Computed values

Compound & Case & Method & Remark & Result \\
\hline
CH$_{3}$CHOH on the methylcyclopentadienyl-modified Rh(111) slab (initial MeCp surface density 1.9 per nm²) & slab area 1.57 × 10⁻¹⁴ cm² per cell & r2SCAN+rVV10//rev-vdW-DF2 & the same calculation in rev-vdW-DF2 missed its lab check on clean surfaces; the slab's lower magnetic state isn't used; the clean surface's cell may differ in width & change in adsorption energy relative to the clean surface (positive = weaker binding) 0.17 eV \\
GaN(1$\bar{1}$00)–SiO$_{2}$ interface structure & Si atom (bonded to 4 O at 1.60 to 1.75 Å; 2.7 Å from the defect's centre; 2.7 Å into the amorphous SiO2 from the interface) at an O vacancy (charge +2; 4.3 Å into the amorphous SiO2 from the interface) in a stack & r2SCAN ΔSCF on HSE06 geometries & atoms' shifts narrowly missed their lab check; one small model of the interface; the frozen core made Si's shifts 12% too large in test molecules & Si 2p chemical shift relative to the same atom in the absence of the defect 1.58 eV \\
Ge–Ge bond rupture on HF$_{2}$⁻ attack in aqueous medium (germanium represented by the cluster Ge(GeH$_{3}$)(OH)$_{2}$–GeH$_{3}$) & with 2 extra water molecules treated explicitly, 1 mol L⁻¹ etchant, direct pathway involving no adduct & PBE0-D3(BJ)/SMD//B3LYP-D4 & this method missed its lab check; ωB97M-V's barriers for Ge and SiGe are far above those from measured etch rates & activation free energy at 25 °C (largest rise from the reactants or any earlier minimum) 119.5 kJ/mol; log10(k$_{Eyring}$/s⁻¹) per bond at 25 °C with 1 mol/L etchant -8.1 \\
amorphous InGaZnO4 with 6.9 OH per nm² & reaction O-WCl4* + H2O → O-WCl3(OH)* + HCl (co-reactant's ligand exchange; following O-H* + WCl5 → O-WCl4* + HCl; the grafted W is bonded to one O and one OH of the surface), 1.16 nm² cell & HSE06-D3(BJ)//r2SCAN+rVV10 & r2SCAN+rVV10 missed its lab check on barriers; a higher saddle may lie on the way; a lower path may exist; charge probably enters the slab's conduction band, so it's sensitive to the k-mesh and method; its electronic state is in doubt; one patch of a glass that a learned potential made; other bonds change too; the barrier may be largely the molecule's release from another site; the reference surface relaxed to a lower form; the starting fragment isn't quite the equation's & E$_{a}$,overall incl. desorption (largest energy increase from any state to a later one) 1.80 eV \\